Relaxed structures from a DFT study of these cases:
- an N vacancy with added F near the interface of pseudomorphic Al0.25Ga0.75N on GaN(0001)
- an N vacancy near the interface of pseudomorphic Al0.25Ga0.75N on GaN(0001)

They can include metastable forms and reference structures, such as a clean host or a free molecule. Learned potentials proposed many of the starting structures, and made any amorphous part.

A periodic cell (Al20FGa140N160, charge +2, net moment 1 μB), relaxed in HSE06:
321
Lattice="12.7344 0 0 0 11.0283 0 0 0 25.7721" pbc="T T T"
N 0 1.838 0.715
N 3.184 1.837 0.673
N 6.368 1.841 0.718
N 9.551 1.838 0.67
N 1.591 4.593 0.716
N 4.776 4.593 0.725
N 7.959 4.593 0.723
N 11.148 4.591 0.724
N 6.368 7.347 0.684
N 9.552 7.349 0.727
N 0.003 7.353 0.675
N 3.184 7.355 0.72
N 1.595 10.107 0.716
N 4.772 10.109 0.725
N 7.962 10.112 0.689
N 11.144 10.109 0.72
Ga 1.597 0.92 1.349
Ga 7.965 0.919 1.345
Ga 6.371 9.186 1.344
Ga 4.768 0.923 1.354
Ga 11.14 0.922 1.351
Ga 0.004 3.673 1.364
Ga 3.181 3.668 1.353
Ga 6.367 3.678 1.367
Ga 9.553 3.67 1.353
Ga 1.588 6.434 1.35
Ga 4.777 6.435 1.356
Ga 7.955 6.433 1.36
Ga 11.153 6.435 1.355
Ga 0.003 9.183 1.352
Ga 3.182 9.189 1.367
Ga 9.55 9.192 1.354
N 1.594 0.919 3.298
N 4.775 0.92 3.3
N 7.962 0.918 3.294
N 11.141 0.92 3.298
N 0.002 3.675 3.307
N 3.184 3.673 3.3
N 6.369 3.675 3.309
N 9.552 3.673 3.301
N 1.591 6.433 3.299
N 4.778 6.434 3.303
N 7.959 6.433 3.305
N 11.146 6.434 3.302
N 0.001 9.188 3.3
N 3.185 9.19 3.309
N 6.371 9.189 3.294
N 9.55 9.191 3.3
Ga 0.001 1.836 3.939
Ga 3.184 1.837 3.942
Ga 6.369 1.836 3.939
Ga 9.551 1.837 3.942
Ga 1.594 4.595 3.939
Ga 4.775 4.595 3.94
Ga 7.961 4.594 3.942
Ga 11.144 4.595 3.939
Ga 0.002 7.352 3.942
Ga 3.184 7.351 3.94
Ga 6.368 7.354 3.942
Ga 9.553 7.353 3.938
Ga 1.592 10.11 3.939
Ga 4.779 10.109 3.938
Ga 7.96 10.11 3.939
Ga 11.143 10.11 3.936
N 0.001 1.837 5.891
N 3.186 1.838 5.893
N 6.37 1.837 5.892
N 9.551 1.837 5.893
N 1.594 4.595 5.891
N 4.777 4.595 5.892
N 7.961 4.595 5.894
N 11.143 4.595 5.891
N 0.002 7.353 5.893
N 3.185 7.352 5.892
N 6.369 7.354 5.893
N 9.553 7.354 5.891
N 1.593 10.11 5.891
N 4.779 10.11 5.891
N 7.96 10.11 5.891
N 11.143 10.11 5.89
Ga 1.593 0.919 6.523
Ga 4.778 0.919 6.525
Ga 7.96 0.919 6.527
Ga 11.144 0.919 6.525
Ga 0.002 3.676 6.523
Ga 3.185 3.677 6.524
Ga 6.368 3.675 6.525
Ga 9.553 3.676 6.525
Ga 1.594 6.433 6.524
Ga 4.777 6.434 6.524
Ga 7.961 6.434 6.523
Ga 11.144 6.434 6.523
Ga 0.001 9.191 6.523
Ga 3.185 9.191 6.523
Ga 6.369 9.192 6.526
Ga 9.552 9.191 6.525
N 1.593 0.919 8.478
N 4.778 0.92 8.483
N 7.961 0.919 8.486
N 11.144 0.92 8.482
N 0.003 3.677 8.48
N 3.185 3.677 8.479
N 6.369 3.675 8.485
N 9.553 3.676 8.482
N 1.594 6.434 8.479
N 4.777 6.434 8.479
N 7.961 6.434 8.48
N 11.144 6.434 8.479
N 0.002 9.191 8.478
N 3.185 9.191 8.481
N 6.37 9.192 8.483
N 9.551 9.192 8.485
Ga 0.004 1.839 9.106
Ga 3.184 1.84 9.104
Ga 6.369 1.837 9.112
Ga 9.553 1.839 9.109
Ga 1.595 4.597 9.108
Ga 4.774 4.597 9.107
Ga 7.962 4.597 9.105
Ga 11.146 4.597 9.106
Ga 0.003 7.353 9.104
Ga 3.185 7.352 9.107
Ga 6.369 7.352 9.105
Ga 9.553 7.351 9.107
Ga 1.592 10.111 9.107
Ga 4.777 10.11 9.107
Ga 7.96 10.111 9.113
Ga 11.147 10.11 9.107
N 0.005 1.838 11.067
N 3.184 1.84 11.063
N 6.371 1.836 11.081
N 9.552 1.839 11.075
N 1.597 4.598 11.068
N 4.773 4.598 11.068
N 7.963 4.599 11.066
N 11.146 4.598 11.067
N 0.004 7.354 11.062
N 3.184 7.351 11.067
N 6.368 7.353 11.065
N 9.554 7.35 11.07
N 1.591 10.113 11.067
N 4.778 10.111 11.071
N 7.959 10.113 11.083
N 11.148 10.11 11.07
Ga 1.596 0.921 11.695
Ga 4.769 0.92 11.688
Ga 7.964 0.923 11.7
Ga 11.151 0.92 11.688
Ga 0.005 3.678 11.683
Ga 3.184 3.675 11.695
Ga 6.368 3.685 11.677
Ga 9.555 3.683 11.688
Ga 1.592 6.435 11.696
Ga 4.775 6.435 11.693
Ga 7.96 6.436 11.691
Ga 11.151 6.436 11.692
Ga 0.005 9.188 11.693
Ga 3.182 9.189 11.682
Ga 6.364 9.186 11.691
Ga 9.558 9.188 11.681
N 0.006 3.677 13.638
N 6.367 3.688 13.637
N 3.182 9.191 13.637
N 9.559 9.187 13.645
N 1.625 0.936 13.664
N 4.739 0.937 13.66
N 7.992 0.94 13.705
N 11.126 0.937 13.656
N 3.184 3.641 13.664
N 9.557 3.655 13.657
N 1.564 6.451 13.663
N 4.802 6.451 13.661
N 7.932 6.45 13.659
N 11.181 6.453 13.66
N 0.004 9.157 13.661
N 6.363 9.152 13.669
Ga 6.338 1.86 14.228
Al 9.586 1.86 14.219
Al 6.366 7.34 14.245
Ga 7.962 10.081 14.234
Ga 0.01 1.844 14.266
Al 3.178 1.841 14.255
Ga 1.593 4.598 14.269
Ga 4.769 4.6 14.265
Ga 7.962 4.6 14.264
Ga 11.157 4.601 14.263
Ga 9.558 7.342 14.259
Al 0.007 7.355 14.255
Ga 3.181 7.356 14.267
Ga 1.594 10.109 14.268
Ga 4.763 10.109 14.257
Ga 11.155 10.111 14.259
N 9.582 1.861 16.14
N 6.368 7.338 16.146
N 3.187 1.838 16.161
N 0.004 1.874 16.233
N 6.357 1.884 16.231
N 1.566 4.58 16.234
N 4.804 4.575 16.23
N 7.932 4.58 16.234
N 11.185 4.581 16.227
N 0.007 7.358 16.156
N 3.184 7.392 16.232
N 9.555 7.378 16.222
N 1.623 10.094 16.233
N 4.736 10.098 16.226
N 11.121 10.099 16.225
N 7.988 10.088 16.262
Ga 7.975 0.944 16.491
Ga 1.599 0.92 16.825
Ga 4.758 0.918 16.817
Ga 11.155 0.92 16.823
Al 0.009 3.677 16.825
Ga 3.181 3.669 16.829
Al 6.367 3.697 16.817
Ga 9.564 3.701 16.822
Ga 1.587 6.438 16.831
Ga 4.771 6.434 16.818
Ga 7.956 6.441 16.828
Ga 11.165 6.439 16.82
Ga 0.008 9.182 16.832
Al 3.175 9.19 16.828
Ga 6.328 9.159 16.784
Al 9.585 9.173 16.79
F 8.124 1.315 18.675
N 0.011 3.667 18.723
N 6.362 3.713 18.72
N 6.292 9.083 18.744
N 9.61 9.138 18.684
N 3.182 9.197 18.728
N 1.618 0.928 18.788
N 4.749 0.929 18.794
N 11.098 0.938 18.793
N 3.182 3.624 18.794
N 9.575 3.696 18.785
N 4.78 6.443 18.779
N 1.562 6.45 18.794
N 7.929 6.462 18.799
N 11.207 6.45 18.78
N 12.731 9.16 18.797
Ga 7.954 9.703 19.304
Ga 0.016 1.845 19.405
Al 3.148 1.832 19.404
Al 9.682 1.962 19.428
Ga 1.587 4.592 19.404
Ga 4.738 4.621 19.404
Ga 7.964 4.609 19.415
Ga 11.194 4.615 19.401
Al 6.33 7.288 19.408
Ga 9.594 7.296 19.416
Al 0.014 7.359 19.401
Ga 3.171 7.366 19.403
Ga 1.594 10.103 19.403
Ga 4.758 10.093 19.417
Ga 11.143 10.107 19.414
Ga 6.132 2.012 19.492
N 7.913 10.806 20.84
N 3.182 1.821 21.289
N 9.6 1.944 21.282
N 6.32 7.26 21.294
N 0.013 7.358 21.291
N 7.989 9.524 21.306
N -0.001 1.86 21.359
N 6.293 1.993 21.374
N 1.562 4.57 21.36
N 4.766 4.584 21.356
N 7.926 4.579 21.367
N 11.219 4.578 21.355
N 9.606 7.29 21.369
N 3.174 7.397 21.36
N 1.621 10.092 21.358
N 4.756 10.081 21.37
N 11.087 10.081 21.367
Ga 1.595 0.915 21.981
Ga 4.751 0.916 22.004
Ga 11.133 0.922 21.987
Ga 7.961 1.253 22.015
Al 0.016 3.66 21.978
Ga 3.169 3.651 21.98
Al 6.33 3.768 22.004
Ga 9.591 3.751 21.994
Ga 1.585 6.433 21.977
Ga 4.729 6.41 21.995
Ga 7.954 6.43 21.985
Ga 11.209 6.404 21.995
Ga 6.24 9.025 22.046
Al 9.659 9.038 22.035
Ga 0.012 9.18 21.979
Al 3.165 9.189 21.98
N 1.626 0.935 23.928
N 4.742 0.937 23.937
N 11.104 0.937 23.927
N 7.992 0.956 23.902
N 3.183 3.63 23.929
N 9.555 3.647 23.933
N 0.004 3.669 23.866
N 6.364 3.69 23.879
N 1.559 6.45 23.927
N 4.801 6.449 23.939
N 11.189 6.445 23.941
N 7.925 6.456 23.933
N 0.002 9.15 23.927
N 3.183 9.19 23.866
N 9.571 9.172 23.888
N 6.35 9.136 23.954
Ga 0.003 1.841 24.544
Ga 1.587 4.59 24.544
Ga 1.596 10.105 24.546
Ga 7.967 10.098 24.512
Al 3.177 1.837 24.557
Al 9.563 1.848 24.558
Ga 6.353 1.856 24.558
Ga 4.766 4.593 24.56
Ga 7.957 4.597 24.557
Ga 11.162 4.589 24.558
Al 6.363 7.332 24.575
Ga 9.559 7.335 24.566
Al 0.008 7.351 24.557
Ga 3.177 7.358 24.55
Ga 4.757 10.106 24.563
Ga 11.151 10.107 24.555

A periodic cell (Al20FGa140N160, charge +1), relaxed in HSE06:
321
Lattice="12.7344 0 0 0 11.0283 0 0 0 25.7721" pbc="T T T"
N 0.003 1.837 0.72
N 3.186 1.836 0.674
N 6.372 1.836 0.709
N 9.549 1.834 0.664
N 1.593 4.591 0.718
N 4.779 4.592 0.72
N 7.959 4.593 0.724
N 11.147 4.591 0.723
N 0.004 7.35 0.674
N 3.186 7.352 0.716
N 6.369 7.355 0.663
N 9.552 7.356 0.706
N 1.597 10.106 0.716
N 4.779 10.104 0.708
N 7.963 10.107 0.702
N 11.14 10.103 0.707
Ga 1.599 0.919 1.346
Ga 4.774 0.918 1.339
Ga 7.966 0.918 1.341
Ga 11.137 0.917 1.337
Ga 3.185 3.668 1.346
Ga 9.553 3.666 1.344
Ga 1.59 6.434 1.344
Ga 4.784 6.437 1.341
Ga 7.956 6.439 1.339
Ga 11.148 6.437 1.34
Ga 0 9.183 1.34
Ga 6.371 9.184 1.339
Ga 0.003 3.674 1.36
Ga 6.369 3.672 1.356
Ga 3.187 9.188 1.353
Ga 9.551 9.189 1.351
N 1.594 0.919 3.298
N 4.775 0.918 3.293
N 7.961 0.918 3.294
N 11.14 0.918 3.292
N 0.001 3.675 3.307
N 3.185 3.672 3.298
N 6.367 3.673 3.305
N 9.551 3.671 3.297
N 1.591 6.433 3.297
N 4.779 6.434 3.295
N 7.957 6.434 3.294
N 11.143 6.434 3.295
N -0.001 9.188 3.294
N 3.185 9.19 3.302
N 6.369 9.188 3.293
N 9.55 9.19 3.3
Ga -0.001 1.835 3.933
Ga 3.185 1.836 3.937
Ga 6.368 1.834 3.934
Ga 9.551 1.836 3.937
Ga 1.593 4.594 3.934
Ga 4.776 4.595 3.934
Ga 7.96 4.595 3.932
Ga 11.141 4.595 3.933
Ga 0 7.352 3.934
Ga 3.185 7.35 3.932
Ga 6.368 7.352 3.936
Ga 9.55 7.351 3.932
Ga 1.591 10.108 3.932
Ga 4.778 10.109 3.933
Ga 7.959 10.109 3.934
Ga 11.143 10.109 3.933
N 3.184 1.836 5.891
N 6.367 1.836 5.89
N 9.549 1.837 5.892
N 12.732 1.836 5.888
N 1.591 4.594 5.888
N 4.775 4.595 5.889
N 7.958 4.595 5.889
N 11.14 4.595 5.888
N 3.183 7.352 5.888
N 6.366 7.353 5.889
N 9.549 7.353 5.887
N 12.733 7.352 5.888
N 1.591 10.108 5.887
N 4.776 10.109 5.889
N 7.957 10.11 5.89
N 11.141 10.109 5.888
Ga 1.59 0.918 6.521
Ga 4.776 0.918 6.526
Ga 7.957 0.918 6.527
Ga 11.141 0.918 6.525
Ga 3.182 3.676 6.521
Ga 6.366 3.674 6.523
Ga 9.55 3.675 6.523
Ga 12.733 3.675 6.52
Ga 1.591 6.433 6.52
Ga 4.774 6.433 6.521
Ga 7.958 6.434 6.521
Ga 11.141 6.434 6.52
Ga 3.182 9.19 6.521
Ga 6.367 9.191 6.525
Ga 9.549 9.191 6.524
Ga 12.733 9.19 6.521
N 1.589 0.918 8.477
N 4.775 0.919 8.485
N 7.956 0.918 8.486
N 11.138 0.92 8.483
N 3.18 3.675 8.477
N 6.364 3.674 8.484
N 9.549 3.675 8.482
N 12.732 3.676 8.478
N 1.589 6.433 8.476
N 4.773 6.433 8.478
N 7.957 6.435 8.476
N 11.139 6.435 8.476
N 3.181 9.191 8.48
N 6.366 9.191 8.483
N 9.546 9.192 8.484
N 12.731 9.191 8.477
Ga 3.179 1.838 9.107
Ga 6.367 1.836 9.119
Ga 9.547 1.838 9.116
Ga 12.732 1.838 9.109
Ga 1.59 4.596 9.109
Ga 4.769 4.595 9.107
Ga 7.957 4.599 9.106
Ga 11.142 4.598 9.107
Ga 3.179 7.351 9.108
Ga 6.365 7.352 9.109
Ga 9.548 7.352 9.111
Ga 12.732 7.353 9.107
Ga 1.587 10.11 9.11
Ga 4.773 10.108 9.113
Ga 7.955 10.11 9.12
Ga 11.141 10.109 9.112
N 3.178 1.837 11.064
N 6.368 1.835 11.089
N 9.544 1.839 11.082
N 12.732 1.837 11.068
N 1.59 4.596 11.068
N 4.765 4.595 11.066
N 7.957 4.604 11.064
N 11.142 4.602 11.065
N 3.176 7.35 11.066
N 6.362 7.351 11.067
N 9.548 7.352 11.07
N 12.732 7.354 11.062
N 1.584 10.112 11.069
N 4.773 10.108 11.074
N 7.951 10.112 11.088
N 11.14 10.11 11.071
Ga 1.588 0.92 11.703
Ga 4.763 0.917 11.697
Ga 7.96 0.916 11.721
Ga 11.144 0.918 11.698
Ga 3.176 3.672 11.7
Ga 6.364 3.688 11.681
Ga 9.549 3.69 11.688
Ga 12.731 3.676 11.69
Ga 1.584 6.433 11.701
Ga 4.767 6.434 11.694
Ga 7.956 6.439 11.705
Ga 11.143 6.439 11.702
Ga 3.175 9.188 11.689
Ga 6.359 9.183 11.708
Ga 9.549 9.188 11.698
Ga 12.73 9.188 11.702
N 6.362 3.697 13.635
N 9.551 3.672 13.646
N 12.732 3.673 13.642
N 3.172 9.189 13.641
N 1.614 0.935 13.668
N 4.734 0.932 13.668
N 7.988 0.939 13.736
N 11.115 0.935 13.662
N 3.175 3.634 13.665
N 1.554 6.448 13.666
N 4.786 6.446 13.654
N 7.929 6.457 13.67
N 11.173 6.46 13.663
N 6.354 9.143 13.678
N 9.544 9.191 13.65
N 12.726 9.157 13.665
Ga 6.331 1.868 14.231
Al 9.585 1.881 14.221
Al 3.17 1.835 14.267
Ga 12.732 1.839 14.285
Ga 1.584 4.593 14.279
Ga 4.757 4.598 14.268
Ga 7.958 4.607 14.276
Ga 11.154 4.611 14.271
Al 6.351 7.326 14.259
Ga 3.171 7.353 14.276
Ga 9.555 7.355 14.302
Al 12.733 7.356 14.267
Ga 1.582 10.107 14.277
Ga 4.759 10.101 14.274
Ga 7.949 10.078 14.287
Ga 11.135 10.106 14.283
N 9.63 1.975 16.114
N 6.318 7.252 16.148
N 3.177 1.823 16.169
N 12.723 1.863 16.248
N 6.306 1.95 16.215
N 1.56 4.571 16.241
N 4.764 4.569 16.23
N 7.928 4.582 16.246
N 11.214 4.603 16.23
N 0.01 7.362 16.165
N 3.167 7.388 16.238
N 7.891 9.748 16.249
N 1.606 10.091 16.236
N 4.707 10.088 16.237
N 11.104 10.094 16.239
N 9.581 7.356 16.256
Ga 7.984 1.267 16.628
Ga 1.584 0.912 16.836
Ga 4.758 0.909 16.834
Ga 11.108 0.913 16.846
Ga 3.165 3.65 16.841
Al 0.007 3.666 16.838
Al 6.332 3.745 16.829
Ga 9.597 3.77 16.841
Ga 1.577 6.432 16.843
Ga 4.733 6.405 16.841
Ga 11.177 6.444 16.85
Ga 7.958 6.452 16.844
Ga 6.224 9.044 16.835
Al 3.148 9.186 16.838
Ga 12.728 9.184 16.843
Al 9.579 9.175 16.906
N 8.281 10.688 17.373
N 0.016 3.65 18.736
N 6.349 3.71 18.729
N 3.177 9.188 18.733
N 1.62 0.918 18.798
N 4.749 0.924 18.799
N 11.087 0.928 18.811
N 3.182 3.617 18.805
N 9.59 3.693 18.804
N 1.565 6.441 18.804
N 4.779 6.432 18.8
N 7.927 6.431 18.809
N 11.225 6.416 18.808
N 9.663 9.016 18.797
N 0.013 9.149 18.804
N 6.291 9.052 18.783
F 8.057 1.434 19.073
Ga 7.987 9.878 19.201
Ga 0.017 1.828 19.413
Al 3.151 1.823 19.41
Ga 1.588 4.584 19.414
Ga 4.739 4.614 19.424
Ga 7.96 4.594 19.424
Ga 11.208 4.602 19.429
Al 6.346 7.289 19.419
Al 0.016 7.35 19.415
Ga 3.174 7.359 19.413
Ga 1.598 10.092 19.417
Ga 4.763 10.075 19.418
Ga 11.146 10.075 19.429
Ga 6.129 2.007 19.517
Al 9.717 1.979 19.502
Ga 9.595 7.25 19.451
N 7.998 10.11 21.21
N 3.19 1.83 21.295
N 9.584 1.855 21.335
N 0.008 7.349 21.304
N 6.371 7.336 21.301
N 0.01 1.868 21.368
N 6.353 1.884 21.39
N 1.566 4.57 21.37
N 4.809 4.571 21.374
N 7.931 4.563 21.376
N 11.19 4.571 21.382
N 3.187 7.385 21.369
N 9.557 7.357 21.394
N 1.631 10.085 21.372
N 4.745 10.087 21.364
N 11.124 10.091 21.376
Ga 7.98 0.91 21.935
Ga 6.386 9.185 21.931
Al 9.549 9.187 21.926
Ga 1.604 0.913 21.983
Ga 4.752 0.904 22.002
Ga 11.16 0.911 22.001
Al 0.012 3.668 21.988
Ga 3.184 3.66 21.985
Al 6.37 3.693 22.01
Ga 9.563 3.688 22.012
Ga 1.589 6.432 21.981
Ga 4.781 6.439 21.987
Ga 7.953 6.428 21.992
Ga 11.168 6.433 21.998
Ga 0.009 9.174 21.985
Al 3.186 9.182 21.981
N 9.543 9.193 23.83
N 1.631 0.935 23.933
N 4.743 0.934 23.937
N 7.996 0.932 23.892
N 11.116 0.935 23.941
N 3.188 3.631 23.934
N 9.554 3.64 23.948
N 0.005 3.67 23.875
N 6.371 3.676 23.884
N 1.562 6.448 23.933
N 7.925 6.447 23.937
N 4.812 6.45 23.934
N 11.184 6.45 23.944
N 0.004 9.146 23.934
N 3.188 9.186 23.868
N 6.38 9.152 23.894
Ga 0.007 1.84 24.548
Ga 6.375 1.837 24.534
Al 9.552 1.833 24.54
Ga 1.591 4.589 24.543
Ga 4.78 4.592 24.547
Ga 3.185 7.354 24.541
Al 6.371 7.355 24.538
Ga 9.552 7.362 24.527
Ga 1.6 10.103 24.541
Ga 4.78 10.097 24.532
Ga 7.967 10.105 24.525
Ga 11.135 10.098 24.529
Al 3.185 1.835 24.555
Ga 7.958 4.594 24.555
Ga 11.156 4.591 24.551
Al 0.007 7.349 24.553

A periodic cell (Al20FGa140N160, net moment 1 μB), relaxed in HSE06:
321
Lattice="12.7344 0 0 0 11.0283 0 0 0 25.7721" pbc="T T T"
N 0.003 1.838 0.721
N 3.186 1.837 0.672
N 6.369 1.841 0.713
N 9.553 1.837 0.67
N 1.593 4.594 0.72
N 4.781 4.594 0.713
N 7.96 4.593 0.713
N 11.147 4.593 0.717
N 0.003 7.352 0.675
N 3.186 7.354 0.716
N 6.37 7.352 0.668
N 9.552 7.354 0.716
N 1.596 10.107 0.716
N 4.776 10.107 0.712
N 7.963 10.107 0.715
N 11.143 10.106 0.718
Ga 1.6 0.92 1.34
Ga 4.774 0.921 1.336
Ga 7.965 0.922 1.335
Ga 11.139 0.92 1.338
Ga 3.187 3.67 1.337
Ga 6.37 3.676 1.349
Ga 9.552 3.67 1.336
Ga 1.59 6.436 1.34
Ga 4.783 6.435 1.335
Ga 7.956 6.434 1.337
Ga 11.149 6.435 1.338
Ga 0.003 9.184 1.34
Ga 3.186 9.19 1.35
Ga 6.369 9.184 1.335
Ga 0.002 3.675 1.352
Ga 9.552 9.189 1.351
N 1.593 0.919 3.295
N 4.774 0.919 3.292
N 7.961 0.92 3.292
N 11.14 0.919 3.294
N -0.001 3.675 3.303
N 3.184 3.673 3.293
N 6.367 3.676 3.3
N 9.55 3.673 3.293
N 1.59 6.434 3.295
N 4.777 6.434 3.292
N 7.957 6.433 3.293
N 11.144 6.434 3.294
N 0 9.188 3.295
N 3.183 9.19 3.3
N 6.367 9.188 3.292
N 9.551 9.19 3.302
Ga -0.001 1.836 3.93
Ga 3.184 1.837 3.931
Ga 6.367 1.837 3.927
Ga 9.55 1.838 3.932
Ga 1.592 4.595 3.929
Ga 4.774 4.595 3.927
Ga 7.96 4.595 3.929
Ga 11.141 4.595 3.929
Ga -0.001 7.352 3.933
Ga 3.183 7.351 3.928
Ga 6.367 7.352 3.93
Ga 9.55 7.35 3.929
Ga 1.591 10.109 3.93
Ga 4.776 10.109 3.927
Ga 7.957 10.11 3.926
Ga 11.143 10.109 3.93
N 3.18 1.837 5.884
N 6.365 1.837 5.883
N 9.549 1.838 5.886
N 12.732 1.838 5.885
N 1.588 4.595 5.884
N 4.772 4.595 5.883
N 7.957 4.595 5.885
N 11.139 4.594 5.885
N 3.18 7.352 5.882
N 6.365 7.352 5.884
N 9.549 7.351 5.885
N 12.732 7.352 5.887
N 1.589 10.108 5.885
N 4.772 10.109 5.882
N 7.956 10.11 5.881
N 11.141 10.11 5.885
Ga 1.588 0.918 6.519
Ga 4.772 0.918 6.516
Ga 7.957 0.919 6.517
Ga 11.14 0.919 6.521
Ga 3.179 3.676 6.517
Ga 6.364 3.676 6.518
Ga 9.548 3.676 6.52
Ga 12.731 3.676 6.52
Ga 1.589 6.432 6.52
Ga 4.771 6.433 6.515
Ga 7.956 6.433 6.518
Ga 11.14 6.432 6.519
Ga 3.18 9.189 6.518
Ga 6.364 9.192 6.515
Ga 9.548 9.191 6.516
Ga 12.732 9.19 6.52
N 1.586 0.917 8.473
N 4.768 0.918 8.469
N 7.956 0.919 8.471
N 11.138 0.919 8.476
N 3.175 3.676 8.47
N 6.361 3.676 8.475
N 9.545 3.676 8.476
N 12.727 3.676 8.478
N 1.586 6.432 8.475
N 4.767 6.434 8.467
N 7.954 6.435 8.474
N 11.139 6.431 8.473
N 3.178 9.189 8.475
N 6.362 9.194 8.468
N 9.546 9.193 8.472
N 12.73 9.188 8.475
Ga 3.177 1.838 9.104
Ga 6.362 1.833 9.102
Ga 9.546 1.838 9.109
Ga 12.731 1.837 9.109
Ga 1.586 4.595 9.111
Ga 4.764 4.598 9.101
Ga 7.954 4.596 9.107
Ga 11.135 4.595 9.113
Ga 3.178 7.35 9.11
Ga 6.356 7.356 9.097
Ga 9.55 7.354 9.102
Ga 12.73 7.35 9.109
Ga 1.586 10.109 9.11
Ga 4.77 10.11 9.106
Ga 7.953 10.111 9.108
Ga 11.14 10.109 9.109
N 6.349 7.362 11.046
N 3.174 1.838 11.055
N 6.359 1.826 11.054
N 9.546 1.838 11.065
N 12.731 1.836 11.065
N 1.582 4.595 11.068
N 4.755 4.601 11.053
N 7.95 4.6 11.066
N 11.13 4.594 11.074
N 3.175 7.348 11.066
N 12.727 7.348 11.064
N 9.554 7.357 11.054
N 1.583 10.109 11.066
N 4.767 10.109 11.06
N 7.952 10.113 11.065
N 11.142 10.108 11.064
Ga 1.588 0.918 11.704
Ga 4.761 0.918 11.696
Ga 7.954 0.921 11.707
Ga 11.142 0.917 11.698
Ga 3.173 3.672 11.702
Ga 6.342 3.669 11.663
Ga 9.539 3.672 11.703
Ga 12.726 3.673 11.697
Ga 1.583 6.432 11.706
Ga 4.77 6.434 11.703
Ga 11.136 6.434 11.706
Ga 7.947 6.458 11.666
Ga 3.177 9.188 11.693
Ga 6.358 9.195 11.701
Ga 9.546 9.194 11.692
Ga 12.73 9.184 11.704
N 4.724 0.932 13.648
N 6.331 3.663 13.596
N 12.718 3.672 13.649
N 7.919 6.501 13.608
N 3.175 9.184 13.641
N 9.547 9.197 13.641
N 1.614 0.929 13.665
N 7.986 0.943 13.669
N 11.122 0.927 13.651
N 3.167 3.637 13.659
N 9.524 3.644 13.686
N 1.554 6.445 13.666
N 4.8 6.449 13.665
N 11.161 6.444 13.673
N 12.732 9.143 13.665
N 6.357 9.173 13.659
Ga 7.91 4.633 14.158
Al 3.172 1.836 14.267
Ga 6.343 1.836 14.269
Al 9.565 1.82 14.266
Ga 12.733 1.833 14.286
Ga 1.583 4.591 14.28
Ga 4.762 4.589 14.288
Ga 11.127 4.589 14.281
Al 12.729 7.342 14.273
Ga 3.177 7.35 14.286
Al 6.353 7.372 14.261
Ga 9.54 7.361 14.274
Ga 1.589 10.101 14.283
Ga 4.761 10.113 14.28
Ga 7.953 10.115 14.288
Ga 11.144 10.099 14.276
N 7.476 4.958 15.988
N 9.668 1.717 16.144
N 3.161 1.836 16.163
N 6.301 1.841 16.206
N 0.015 1.865 16.25
N 1.557 4.579 16.236
N 4.734 4.576 16.243
N 11.191 4.57 16.25
N 12.73 7.323 16.17
N 3.169 7.386 16.242
N 6.318 7.426 16.159
N 9.558 7.402 16.238
N 11.141 10.036 16.235
N 1.617 10.08 16.242
N 4.717 10.098 16.236
N 7.99 10.103 16.246
Ga 4.74 0.919 16.838
Ga 7.963 0.958 16.837
Al 6.315 3.681 16.844
Ga 4.771 6.436 16.842
Al 3.178 9.183 16.843
Ga 6.346 9.232 16.849
Al 9.554 9.202 16.843
Ga 11.207 0.826 16.854
Ga 1.607 0.908 16.852
Al 0.048 3.668 16.851
Ga 3.161 3.659 16.855
Ga 1.586 6.428 16.852
Ga 11.141 6.438 16.866
Ga 7.923 6.577 16.86
Ga 0.017 9.145 16.851
Ga 9.902 3.417 17.012
F 8.055 3.249 17.149
N 0.02 3.672 18.744
N 3.185 9.191 18.738
N 9.555 9.188 18.739
N 1.63 0.932 18.811
N 4.741 0.937 18.803
N 8.002 0.948 18.809
N 11.132 0.916 18.815
N 3.174 3.635 18.815
N 6.308 3.706 18.775
N 1.564 6.448 18.811
N 7.937 6.446 18.8
N 4.804 6.461 18.805
N 11.187 6.454 18.819
N 0.011 9.144 18.809
N 6.37 9.158 18.808
N 9.672 3.625 18.919
Ga 0.013 1.84 19.423
Al 3.188 1.837 19.415
Ga 6.364 1.86 19.404
Ga 1.598 4.59 19.425
Ga 4.758 4.606 19.433
Ga 7.964 4.565 19.39
Al 0.013 7.353 19.42
Ga 3.187 7.365 19.413
Al 6.366 7.352 19.409
Ga 9.558 7.359 19.421
Ga 1.605 10.104 19.416
Ga 4.77 10.109 19.412
Ga 7.968 10.114 19.408
Ga 11.147 10.087 19.423
Al 9.574 1.807 19.458
Ga 11.214 4.613 19.482
N 3.189 1.838 21.306
N 9.561 1.822 21.333
N 6.373 7.349 21.299
N 0.008 7.352 21.308
N 0.007 1.876 21.381
N 6.372 1.874 21.37
N 1.566 4.576 21.382
N 4.803 4.584 21.39
N 7.94 4.571 21.358
N 11.201 4.587 21.42
N 3.187 7.392 21.373
N 9.558 7.387 21.375
N 1.629 10.091 21.374
N 4.747 10.09 21.371
N 7.997 10.088 21.37
N 11.118 10.083 21.379
Ga 1.608 0.922 21.98
Ga 4.774 0.923 21.974
Ga 7.965 0.918 21.982
Ga 11.149 0.914 21.991
Al 0.017 3.673 22.001
Ga 3.189 3.666 21.985
Al 6.372 3.677 21.966
Ga 9.562 3.665 21.976
Ga 1.592 6.437 21.982
Ga 4.786 6.442 21.98
Ga 7.957 6.43 21.97
Ga 11.16 6.448 21.996
Ga 0.009 9.18 21.982
Al 3.189 9.191 21.977
Ga 6.372 9.179 21.971
Al 9.553 9.189 21.979
N 1.631 0.937 23.935
N 4.745 0.938 23.931
N 7.995 0.937 23.936
N 11.116 0.935 23.942
N 3.188 3.635 23.94
N 9.556 3.635 23.934
N 0.009 3.672 23.887
N 6.373 3.676 23.864
N 1.562 6.452 23.937
N 4.814 6.455 23.935
N 7.929 6.451 23.928
N 11.181 6.457 23.946
N 0.006 9.149 23.937
N 6.371 9.149 23.929
N 3.188 9.19 23.87
N 9.554 9.189 23.872
Ga 0.007 1.839 24.544
Al 3.189 1.836 24.546
Ga 6.37 1.844 24.532
Al 9.555 1.836 24.543
Ga 1.595 4.593 24.543
Ga 4.786 4.592 24.531
Ga 7.959 4.591 24.532
Ga 11.152 4.591 24.537
Ga 3.188 7.358 24.536
Al 6.372 7.352 24.541
Ga 9.552 7.357 24.537
Ga 1.602 10.106 24.536
Ga 4.776 10.106 24.532
Ga 7.966 10.105 24.535
Ga 11.142 10.102 24.539
Al 0.006 7.353 24.551
